Calculated properties

ωB97M-V//ωB97X-D3(BJ) run on gas-phase dissociative ionization e⁻ + ZnH(iPr) → ZnH + iPr⁺ + 2 e⁻ (remark: not checked against measurements; unsure, as CCSD(T) disagrees) finished: thermochemical threshold at 0 K = 9.88 eV